Simulation summary

V on Zr's site in amorphous Cu50Zr50, mean over sites | DFT-r2SCAN (remark: this method missed its lab check; a learned potential made the glass; only 1 site gave a value; sites were chosen for an easy hop of the host's atom) | activation energy of the vacancy hop relative to Zr's own (barrier difference less binding) 0.76 eV
Sb substituting for Zr in amorphous Cu50Zr50, avg. over sites | RPBE on r2SCAN geometries (remark: the same calculation in r2SCAN missed its lab check; a learned potential made the glass; only 1 site gave a value; sites were chosen for an easy hop of the host's atom) | activation energy of the vacancy hop relative to Zr's own (barrier difference less binding) 0.07 eV